Simulation summary

Calculations on the rupture of the Si–Cl bond in Si(OH)3-Cl by hydrolysis in aqueous medium with HF as promoter (adduct-free direct pathway, 1 M etchant, 3 added explicit waters) with PBE0-D3(BJ)/SMD//B3LYP-D4 (remark: this method missed its lab check) yield a relative Gibbs energy of the pre-reactive complex (25 °C, separated reactants as zero) of 18.3 kJ/mol, a relative Gibbs energy of the TS at 25 °C (Si-O formation, Si-Cl cleavage and 2 H transfers, separated reactants = 0) of 53.9 kJ/mol and a Gibbs energy ΔG of the post-reactive complex relative to the reactants at infinite separation (25 °C) of -17.7 kJ/mol.

With ωB97M-V/C-PCM//B3LYP-D4, we obtain for HBr attack on a TaO(OH)2-OTaO(OH)2 cluster representing Ta2O5 with Ta–O bond rupture in aqueous medium (microsolvated by 3 additional H2O, c(preassociated etchant) = 1 mol/L, entering ligand first adds to the metal center) (remark: this method missed its lab check; includes the metal's uptake of water; the metal may hold too few waters; forms with a further bridge, which can be much lower, were left out) a relative Gibbs energy of the pre-reactive complex (25 °C, separated reactants as zero) of -122.1 kJ/mol, a ΔG‡(TS1) vs. separated reactants (Ta–Br formation, 25 °C) of -76.7 kJ/mol, a Gibbs free energy of the intermediate (bond intact, new non-water ligand on the metal) relative to the separated reactants at 25 °C of -120.4 kJ/mol, a free energy of the second transition state (Ta–O bond breaking) relative to the isolated reactants at 25 °C of -82.6 kJ/mol and a Gibbs energy ΔG of the post-reactive complex relative to the reactants at infinite separation (25 °C) of -93.2 kJ/mol.

Calculations on the aqueous cleavage of the Sn-N bond of Sn(OH)3-NHSn(OH)3 (a cluster model of the oxidised surface of a nitride of Sn) by acid hydrolysis with H3O⁺ (3 further explicit waters, etchant at 1 mol/L, hydrolysis) with r²SCAN-D4/SMD//B3LYP-D4 (remark: this method missed its lab check; includes the metal's uptake of water; the metal may hold too few waters; forms with a further bridge, which can be much lower, were left out) yield a relative Gibbs energy of the pre-reactive complex (25 °C, separated reactants as zero) of -111.5 kJ/mol and a Gibbs energy ΔG of the post-reactive complex relative to the reactants at infinite separation (25 °C) of -113.4 kJ/mol.

Calculations on OH⁻-induced Si–O bond scission in Si(CH3)(OH)2–OSi(OH)3 (low-k OSG cluster model) in aqueous solution (1 M etchant, 3 more waters treated explicitly, associative channel) with r²SCAN-D4/SMD//B3LYP-D4 (remark: this method missed its lab check) yield a relative Gibbs energy of the pre-reactive complex (25 °C, separated reactants as zero) of -30.4 kJ/mol, a Gibbs free energy of the first transition state (Si-O bond formation and H transfer) relative to the separated reactants at 25 °C of 27.4 kJ/mol, a ΔGIM relative to the sum of the isolated reactants (adduct intermediate, T = 25 °C) of 17.5 kJ/mol, a free energy of the second transition state (Si–O bond breaking) relative to the isolated reactants at 25 °C of 32.5 kJ/mol and a Gibbs energy ΔG of the post-reactive complex relative to the reactants at infinite separation (25 °C) of -17.4 kJ/mol.

With DLPNO-CCSD(T)/CBS//B3LYP-D4 plus ωB97M-V/SMD solvation, we obtain for HF attack on a Si(NH2)3-NHCH3 cluster representing SiCN with Si–N bond rupture in aqueous medium (1 M etchant, 3 more waters treated explicitly, associative channel) (remark: this method missed its lab check) a relative Gibbs energy of the pre-reactive complex (25 °C, separated reactants as zero) of -8.7 kJ/mol, a ΔG‡(TS1) vs. separated reactants (Si–F formation, 25 °C) of 4.7 kJ/mol, a ΔGIM relative to the sum of the isolated reactants (adduct intermediate, T = 25 °C) of -55.7 kJ/mol, a free energy of the second transition state (Si–N bond breaking) relative to the isolated reactants at 25 °C of -29.1 kJ/mol and a Gibbs energy ΔG of the post-reactive complex relative to the reactants at infinite separation (25 °C) of -97.9 kJ/mol.

With DLPNO-CCSD(T)/CBS//B3LYP-D4 plus ωB97M-V/SMD solvation, we obtain for aqueous-phase Ge–H scission of GeF3-H by HF (1 M etchant, 3 more waters treated explicitly, associative channel) (remark: this method missed its lab check) a relative Gibbs energy of the pre-reactive complex (25 °C, separated reactants as zero) of 33.2 kJ/mol, a ΔG(INT1, adduct) at 25 °C relative to separated reactants of 23.5 kJ/mol, a Gibbs free energy of TS2 (Ge–F bond formation with H transfer) relative to the separated reactants at 25 °C of 65.5 kJ/mol, a ΔG(IM2) relative to isolated reactants (adduct, T = 25 °C) of 34.4 kJ/mol, a Gibbs energy of the third transition state relative to the separated reactants (Ge-H breaks and H transfer, 25 °C) of 109.1 kJ/mol and a Gibbs energy ΔG of the post-reactive complex relative to the reactants at infinite separation (25 °C) of -8.1 kJ/mol.

With LC-ωPBE-D3(BJ)/SMD//B3LYP-D4, we obtain for oxidation by aqueous HO2⁻ of the Ge–Ge bond in germanium modeled as a Ge(GeH3)F2–GeH3 cluster (stepwise oxidative pathway, 1 M etchant, 3 added explicit waters) (remark: this method missed its lab check) a relative Gibbs energy of the pre-reactive complex (25 °C, separated reactants as zero) of 16.5 kJ/mol, a ΔGIM relative to the sum of the isolated reactants (adduct intermediate, T = 25 °C) of -22.1 kJ/mol, a Gibbs free energy of TS2 (Ge–O formation, Ge–Ge and O–O cleavage, H transfer) relative to the separated reactants at 25 °C of 81.3 kJ/mol and a Gibbs energy ΔG of the post-reactive complex relative to the reactants at infinite separation (25 °C) of -414.7 kJ/mol.

With PBE0-D3(BJ)/SMD//B3LYP-D4, we obtain for Si–C bond cleavage in the SiC or SiCO cluster model Si(OH)3-CH2CH2SiH3 by F⁻ in aqueous solution (1 M etchant, 3 more waters treated explicitly, associative channel) (remark: this method missed its lab check) a relative Gibbs energy of the pre-reactive complex (25 °C, separated reactants as zero) of 9.2 kJ/mol, a ΔG‡(TS1) vs. separated reactants (Si–F formation, 25 °C) of 58.8 kJ/mol, a ΔGIM relative to the sum of the isolated reactants (adduct intermediate, T = 25 °C) of 45.6 kJ/mol, a Gibbs energy at 25 °C of the second transition state, where the Si–C bond is cleaved and hydrogen is transferred, referenced to infinitely separated reactants of 162.6 kJ/mol and a Gibbs energy ΔG of the post-reactive complex relative to the reactants at infinite separation (25 °C) of -58.3 kJ/mol.

With LC-ωPBE-D3(BJ)/SMD//B3LYP-D4, we obtain for the aqueous cleavage of the Si-C bond of Si(CH2SiH3)F2-CH2SiH3 (a cluster model of SiC or SiCO) by HF2⁻ (3 further explicit waters, etchant at 1 mol/L, associative path) (remark: this method missed its lab check) a relative Gibbs energy of the pre-reactive complex (25 °C, separated reactants as zero) of 31.7 kJ/mol, a ΔG‡(TS1) vs. separated reactants (Si–F formation, 25 °C) of 50.1 kJ/mol, a ΔGIM relative to the sum of the isolated reactants (adduct intermediate, T = 25 °C) of 33.0 kJ/mol, a Gibbs energy at 25 °C of the second transition state, where the Si–C bond is cleaved and hydrogen is transferred, referenced to infinitely separated reactants of 145.9 kJ/mol and a Gibbs energy ΔG of the post-reactive complex relative to the reactants at infinite separation (25 °C) of -77.5 kJ/mol.

With ωB97M-V/SMD//B3LYP-D4, we obtain for H3PO4 attack on a Si(OSiH3)2(OH)-OH cluster representing SiO2 with Si–O bond rupture in aqueous medium (1 M etchant, 3 more waters treated explicitly, associative channel) (remark: this method missed its lab check) a relative Gibbs energy of the pre-reactive complex (25 °C, separated reactants as zero) of 17.3 kJ/mol, a ΔG‡(TS1) vs. separated reactants (Si–O formation, 25 °C) of 51.1 kJ/mol, a ΔG(INT1, adduct) at 25 °C relative to separated reactants of 46.1 kJ/mol, a ΔG(IM2) relative to isolated reactants (adduct, T = 25 °C) of 58.7 kJ/mol, a ΔG(TS3, Si–O cleavage) vs. separated reactants at 25 °C of 61.2 kJ/mol and a Gibbs energy ΔG of the post-reactive complex relative to the reactants at infinite separation (25 °C) of 24.5 kJ/mol.

With PBE0-D3(BJ)/SMD//B3LYP-D4, we obtain for the aqueous cleavage of the Zn-O bond of Zn(OH)(H2O)2-OGa(OH)2(H2O) (a cluster model of an oxide of In, Ga, Zn or Sn, such as IGZO or ITO) by F⁻ (plus 3 explicit H2O, etchant conc. 1 M, route beginning with attachment of the incoming group to the metal) (remark: this method missed its lab check; includes the metal's uptake of water; the metal may hold too few waters; forms with a further bridge, which can be much lower, were left out) a relative Gibbs energy of the pre-reactive complex (25 °C, separated reactants as zero) of 1.2 kJ/mol, a ΔG‡(TS1) vs. separated reactants (Zn–F formation, 25 °C) of 24.3 kJ/mol, a Gibbs free energy of the intermediate (bond intact, new non-water ligand on the metal) relative to the separated reactants at 25 °C of -5.5 kJ/mol, a free energy of the second transition state (Zn–O bond breaking) relative to the isolated reactants at 25 °C of 27.5 kJ/mol and a Gibbs energy ΔG of the post-reactive complex relative to the reactants at infinite separation (25 °C) of 7.3 kJ/mol.

With r²SCAN-D4/SMD//B3LYP-D4, we obtain for aqueous-phase Si–N bond breaking by HF in silicon nitride modeled by the Si(OH)F2-NHSiH3 cluster (1 M etchant, 3 more waters treated explicitly, associative channel) (remark: this method missed its lab check) a relative Gibbs energy of the pre-reactive complex (25 °C, separated reactants as zero) of 14.5 kJ/mol, a first transition-state Gibbs energy referenced to infinitely separated reactants (silicon–fluorine bond formation and 2 hydrogen transfers, 25 °C) of 27.8 kJ/mol, a ΔG(INT1, adduct) at 25 °C relative to separated reactants of 2.0 kJ/mol, a free energy of the hydrogen-transfer transition state TS2 with respect to the isolated reactants at 25 °C of 3.2 kJ/mol, a ΔG(IM2) relative to isolated reactants (adduct, T = 25 °C) of -20.2 kJ/mol and a Gibbs energy ΔG of the post-reactive complex relative to the reactants at infinite separation (25 °C) of -49.2 kJ/mol.

Calculations on HF attack on a Si(GeH3)3-GeH3 cluster representing SiGe with Si–Ge bond rupture in aqueous medium (1 M etchant, 3 more waters treated explicitly, associative channel) with ωB97M-V/C-PCM//B3LYP-D4 (remark: this method missed its lab check) yield a relative Gibbs energy of the pre-reactive complex (25 °C, separated reactants as zero) of 42.3 kJ/mol, a first transition-state Gibbs energy referenced to infinitely separated reactants (silicon–fluorine bond formation and 2 hydrogen transfers, 25 °C) of 127.1 kJ/mol, a ΔG(INT1, adduct) at 25 °C relative to separated reactants of 107.9 kJ/mol, a relative free energy of the bond-cleaved second intermediate bearing a new group on its center (25 °C, sum of isolated reactants set to zero) of 122.1 kJ/mol, a TS3 Gibbs energy vs. free reactants (2 H transfers, 25 °C) of 132.5 kJ/mol and a Gibbs energy ΔG of the post-reactive complex relative to the reactants at infinite separation (25 °C) of -8.9 kJ/mol.

With ωB97M-V/SMD//B3LYP-D4, we obtain for the aqueous cleavage of the Ga-O bond of GaF2(H2O)-OGa(OH)2(H2O) (a cluster model of Ga2O3) by HF with H3O⁺ (3 further explicit waters, etchant at 1 mol/L, its parts already together, a path on which the metal first binds the new group) (remark: this method missed its lab check; includes the metal's uptake of water; the metal may hold too few waters; forms with a further bridge, which can be much lower, were left out) a relative Gibbs energy of the pre-reactive complex (25 °C, separated reactants as zero) of -34.9 kJ/mol, a Gibbs free energy of the first transition state (Ga-F bond formation and H transfer) relative to the separated reactants at 25 °C of -7.6 kJ/mol, a Gibbs free energy of the intermediate (bond intact, new non-water ligand on the metal) relative to the separated reactants at 25 °C of -63.2 kJ/mol, a free energy of the second transition state (Ga–O bond breaking) relative to the isolated reactants at 25 °C of -22.9 kJ/mol and a Gibbs energy ΔG of the post-reactive complex relative to the reactants at infinite separation (25 °C) of -40.8 kJ/mol.

Calculations on the Si–H bond-breaking reaction of Si(SiH3)(SnH3)(OH)–H, a cluster model for SiGeSn, with HF2⁻(aq) (adduct-free direct pathway, 1 M etchant, 3 added explicit waters) with ωB97M-V/SMD//B3LYP-D4 (remark: this method missed its lab check) yield a relative Gibbs energy of the pre-reactive complex (25 °C, separated reactants as zero) of 21.1 kJ/mol, a transition-state Gibbs energy with respect to the separated reactants at 25 °C (Si-F bond forming, Si-H bond breaking, 3 hydrogen transfers) of 120.5 kJ/mol and a Gibbs energy ΔG of the post-reactive complex relative to the reactants at infinite separation (25 °C) of -62.5 kJ/mol.

Calculations on the wet chemical oxidation of the Ga-As bond in GaAs (cluster model Ga(OH)2(H2O)-AsH2) by aqueous H2O2 (non-concerted oxidation, 1 mol dm⁻³ etchant, no further explicit water molecules) with ωB97M-V/SMD//B3LYP-D4 (remark: this method missed its lab check; includes the metal's uptake of water; the metal may hold too few waters) yield a relative Gibbs energy of the pre-reactive complex (25 °C, separated reactants as zero) of 14.4 kJ/mol, a Gibbs energy of the first transition state relative to the separated reactants (Ga-O forms, Ga-O breaks and H transfer, 25 °C) of 66.6 kJ/mol, a Gibbs free energy of the intermediate (bond intact, new non-water ligand on the metal) relative to the separated reactants at 25 °C of 15.1 kJ/mol and a Gibbs energy ΔG of the post-reactive complex relative to the reactants at infinite separation (25 °C) of -306.6 kJ/mol.